formula	system	functional	remark	result
gas-phase reaction ZrCl4 + NH3 → ZrCl3(NH2) + HCl	-	transition-state theory on PBE0-D3(BJ)	not checked against measurements; the saddle lies below the separated products; the barrier from the reactants' complex may be much higher	log10 of the rate per molecule in s⁻¹ under 100 Pa of the co-reactant (200 °C) -4.1; log10 of the rate per molecule in s⁻¹ under 100 Pa of the co-reactant (300 °C) -2.8; log10 of the rate per molecule in s⁻¹ under 100 Pa of the co-reactant (400 °C) -1.8
gas-phase reaction TeBr2 + NH3 → TeBr(NH2) + HBr	-	transition-state theory on CCSD(T)//PBE0-D3(BJ)	not checked against measurements; the barrier from the reactants' complex may be much higher	log10 of the rate per molecule in s⁻¹ under 100 Pa of the co-reactant (200 °C) -10.1; log10 of the rate per molecule in s⁻¹ under 100 Pa of the co-reactant (300 °C) -7.9; log10 of the rate per molecule in s⁻¹ under 100 Pa of the co-reactant (400 °C) -6.4
the gas-phase reaction Cr(Me-amd)3 + H2O → Cr(OH)(Me-amd)2 + HMe-amd	Me-amd: N,N'-dimethylacetamidinato	transition-state theory on r²SCAN-D4//PBE0-D3(BJ)	not checked against measurements; the saddle lies below the separated products; a lower saddle may have been missed; the barrier from the reactants' complex may be much higher	log10 of the rate per molecule in s⁻¹ under 100 Pa of the co-reactant (200 °C) -1.6; log10 of the rate per molecule in s⁻¹ under 100 Pa of the co-reactant (300 °C) -1.1; log10 of the rate per molecule in s⁻¹ under 100 Pa of the co-reactant (400 °C) -0.7
the gas-phase reaction W(OMe)6 + NH3 → W(NH2)(OMe)5 + MeOH	-	transition-state theory on CCSD(T)//PBE0-D3(BJ)	not checked against measurements; the barrier from the reactants' complex may be much higher	log10 of the rate per molecule in s⁻¹ under 100 Pa of the co-reactant (200 °C) -9.0; log10 of the rate per molecule in s⁻¹ under 100 Pa of the co-reactant (300 °C) -7.2; log10 of the rate per molecule in s⁻¹ under 100 Pa of the co-reactant (400 °C) -5.9
gas-phase reaction AlH3(NMe3) + H2O → AlH2(OH)(NMe3) + H2	-	transition-state theory on CCSD(T)//PBE0-D3(BJ)	not checked against measurements; the barrier from the reactants' complex may be much higher	log10 of the rate per molecule in s⁻¹ under 100 Pa of the co-reactant (200 °C) -1.3; log10 of the rate per molecule in s⁻¹ under 100 Pa of the co-reactant (300 °C) -0.5; log10 of the rate per molecule in s⁻¹ under 100 Pa of the co-reactant (400 °C) 0.0
the gas-phase reaction Al(NEtMe)3 + H2O → Al(NEtMe)2(OH) + HNEtMe	-	transition-state theory on r²SCAN-D4//PBE0-D3(BJ)	not checked against measurements; the saddle lies below the separated products; the reactants first form a complex; the barrier from the reactants' complex may be much higher	log10 of the rate per molecule in s⁻¹ under 100 Pa of the co-reactant (400 °C) 6.3
gas-phase reaction InEt2(hmds) + HF → InEtF(hmds) + C2H6	hmds: bis(trimethylsilyl)amido	transition-state theory on PBE0-D3(BJ)	not checked against measurements; the barrier from the reactants' complex may be much higher	log10 of the rate per molecule in s⁻¹ under 100 Pa of the co-reactant (200 °C) 1.0; log10 of the rate per molecule in s⁻¹ under 100 Pa of the co-reactant (300 °C) 1.3; log10 of the rate per molecule in s⁻¹ under 100 Pa of the co-reactant (400 °C) 1.4
gas-phase reaction Ga(NEtMe)3 + HF → GaF(NEtMe)2 + HNEtMe	-	transition-state theory on ωB97M(2)//PBE0-D3(BJ)	not checked against measurements; the reactants first form a complex; the barrier from the reactants' complex may be much higher; at the collision or kT/h limit	log10 of the rate per molecule in s⁻¹ under 100 Pa of the co-reactant (200 °C) 6.9
the gas-phase reaction W(OiPr)6 + NH3 → W(NH2)(OiPr)5 + iPrOH	-	transition-state theory on ωB97M-V//PBE0-D3(BJ)	not checked against measurements; the barrier from the reactants' complex may be much higher	log10 of the rate per molecule in s⁻¹ under 100 Pa of the co-reactant (200 °C) -11.5; log10 of the rate per molecule in s⁻¹ under 100 Pa of the co-reactant (300 °C) -9.1; log10 of the rate per molecule in s⁻¹ under 100 Pa of the co-reactant (400 °C) -7.4
gas-phase reaction Mo(OMe)6 + H2O → Mo(OH)(OMe)5 + MeOH	-	transition-state theory on ωB97M-V//PBE0-D3(BJ)	not checked against measurements; the barrier from the reactants' complex may be much higher	log10 of the rate per molecule in s⁻¹ under 100 Pa of the co-reactant (200 °C) -5.5; log10 of the rate per molecule in s⁻¹ under 100 Pa of the co-reactant (300 °C) -4.3; log10 of the rate per molecule in s⁻¹ under 100 Pa of the co-reactant (400 °C) -3.4
the gas-phase reaction TiCp(OMe)3 + H2O → TiCp(OH)(OMe)2 + MeOH	-	transition-state theory on r²SCAN-D4//PBE0-D3(BJ)	not checked against measurements; the barrier from the reactants' complex may be much higher	log10 of the rate per molecule in s⁻¹ under 100 Pa of the co-reactant (200 °C) -0.9; log10 of the rate per molecule in s⁻¹ under 100 Pa of the co-reactant (300 °C) -0.5; log10 of the rate per molecule in s⁻¹ under 100 Pa of the co-reactant (400 °C) -0.1
gas-phase reaction InCl3 + HF → InFCl2 + HCl	-	transition-state theory on ωB97M(2)//ωB97M-V	not checked against measurements; the saddle lies below the separated products; the barrier from the reactants' complex may be much higher	log10 of the rate per molecule in s⁻¹ under 100 Pa of the co-reactant (200 °C) 1.7; log10 of the rate per molecule in s⁻¹ under 100 Pa of the co-reactant (300 °C) 2.5; log10 of the rate per molecule in s⁻¹ under 100 Pa of the co-reactant (400 °C) 2.6
gas-phase reaction IrCp(cod) + NH3 → Ir(NH2)(cod) + CpH	cod: 1,5-cyclooctadiene	transition-state theory on PBE0-D3(BJ)//ωB97M-V	not checked against measurements; the saddle lies below the separated products; a species has a lower, rearranged form; the barrier from the reactants' complex may be much higher	log10 of the rate per molecule in s⁻¹ under 100 Pa of the co-reactant (200 °C) -15.8; log10 of the rate per molecule in s⁻¹ under 100 Pa of the co-reactant (300 °C) -11.5; log10 of the rate per molecule in s⁻¹ under 100 Pa of the co-reactant (400 °C) -8.5
the gas-phase reaction SiH3(NiPr2) + NH3 → SiH2(NH2)(NiPr2) + H2	-	transition-state theory on CCSD(T)//PBE0-D3(BJ)	not checked against measurements; the barrier from the reactants' complex may be much higher	log10 of the rate per molecule in s⁻¹ under 100 Pa of the co-reactant (200 °C) -16.2; log10 of the rate per molecule in s⁻¹ under 100 Pa of the co-reactant (300 °C) -13.1; log10 of the rate per molecule in s⁻¹ under 100 Pa of the co-reactant (400 °C) -10.8
gas-phase reaction Rh(hfac)3 + H2 → RhH(hfac)2 + Hhfac	hfac: hexafluoroacetylacetonato	transition-state theory on r²SCAN-D4//PBE0-D3(BJ)	not checked against measurements; oxidative addition wasn't searched	log10 of the rate per molecule in s⁻¹ under 100 Pa of the co-reactant (200 °C) -11.6; log10 of the rate per molecule in s⁻¹ under 100 Pa of the co-reactant (300 °C) -8.6; log10 of the rate per molecule in s⁻¹ under 100 Pa of the co-reactant (400 °C) -6.5
the gas-phase reaction Mo(OMe)6 + NH3 → Mo(NH2)(OMe)5 + MeOH	-	transition-state theory on ωB97M(2)//PBE0-D3(BJ)	not checked against measurements; the barrier from the reactants' complex may be much higher	log10 of the rate per molecule in s⁻¹ under 100 Pa of the co-reactant (200 °C) -8.2; log10 of the rate per molecule in s⁻¹ under 100 Pa of the co-reactant (300 °C) -6.5; log10 of the rate per molecule in s⁻¹ under 100 Pa of the co-reactant (400 °C) -5.2
gas-phase reaction ZrCp(NMe2)3 + NH3 → Zr(NH2)(NMe2)3 + CpH	-	transition-state theory on ωB97M(2)//PBE0-D3(BJ)	not checked against measurements; the barrier from the reactants' complex may be much higher	log10 of the rate per molecule in s⁻¹ under 100 Pa of the co-reactant (200 °C) -13.0; log10 of the rate per molecule in s⁻¹ under 100 Pa of the co-reactant (300 °C) -10.3; log10 of the rate per molecule in s⁻¹ under 100 Pa of the co-reactant (400 °C) -8.4
gas-phase reaction TaH5 + HF → TaH4F + H2	-	transition-state theory on ωB97M(2)//PBE0-D3(BJ)	not checked against measurements; the reactants first form a complex; the barrier from the reactants' complex may be much higher; at the collision or kT/h limit	log10 of the rate per molecule in s⁻¹ under 100 Pa of the co-reactant (200 °C) 7.0
the gas-phase reaction MgH2 + NH3 → MgH(NH2) + H2	-	transition-state theory on r²SCAN-D4//PBE0-D3(BJ)	not checked against measurements; the barrier from the reactants' complex may be much higher	log10 of the rate per molecule in s⁻¹ under 100 Pa of the co-reactant (200 °C) 4.9; log10 of the rate per molecule in s⁻¹ under 100 Pa of the co-reactant (300 °C) 4.8; log10 of the rate per molecule in s⁻¹ under 100 Pa of the co-reactant (400 °C) 4.8
gas-phase reaction SiH3(NsBu2) + HF → SiH3F + HNsBu2	-	transition-state theory on CCSD(T)//PBE0-D3(BJ)	not checked against measurements; the barrier from the reactants' complex may be much higher	log10 of the rate per molecule in s⁻¹ under 100 Pa of the co-reactant (200 °C) -0.1; log10 of the rate per molecule in s⁻¹ under 100 Pa of the co-reactant (300 °C) 0.2; log10 of the rate per molecule in s⁻¹ under 100 Pa of the co-reactant (400 °C) 0.5
gas-phase reaction VCl4 + HF → VFCl3 + HCl	-	transition-state theory on ωB97M-V//PBE0-D3(BJ)	not checked against measurements; the barrier from the reactants' complex may be much higher	log10 of the rate per molecule in s⁻¹ under 100 Pa of the co-reactant (200 °C) -1.9; log10 of the rate per molecule in s⁻¹ under 100 Pa of the co-reactant (300 °C) -1.0; log10 of the rate per molecule in s⁻¹ under 100 Pa of the co-reactant (400 °C) -0.4
gas-phase reaction In(OMe)3 + H2S → In(OMe)2(SH) + MeOH	-	transition-state theory on CCSD(T)//PBE0-D3(BJ)	not checked against measurements; the reactants first form a complex; the barrier from the reactants' complex may be much higher	log10 of the rate per molecule in s⁻¹ under 100 Pa of the co-reactant (200 °C) 6.8; log10 of the rate per molecule in s⁻¹ under 100 Pa of the co-reactant (300 °C) 6.0; log10 of the rate per molecule in s⁻¹ under 100 Pa of the co-reactant (400 °C) 5.5
gas-phase reaction HfCl4 + H2S → HfCl3(SH) + HCl	-	transition-state theory on CCSD(T)//PBE0-D3(BJ)	not checked against measurements; the barrier from the reactants' complex may be much higher	log10 of the rate per molecule in s⁻¹ under 100 Pa of the co-reactant (200 °C) -4.8; log10 of the rate per molecule in s⁻¹ under 100 Pa of the co-reactant (300 °C) -3.4; log10 of the rate per molecule in s⁻¹ under 100 Pa of the co-reactant (400 °C) -2.3
the gas-phase reaction SiMe4 + H2O → SiMe3(OH) + CH4	-	transition-state theory on CCSD(T)//PBE0-D3(BJ)	not checked against measurements; the barrier from the reactants' complex may be much higher	log10 of the rate per molecule in s⁻¹ under 100 Pa of the co-reactant (200 °C) -19.9; log10 of the rate per molecule in s⁻¹ under 100 Pa of the co-reactant (300 °C) -15.9; log10 of the rate per molecule in s⁻¹ under 100 Pa of the co-reactant (400 °C) -13.1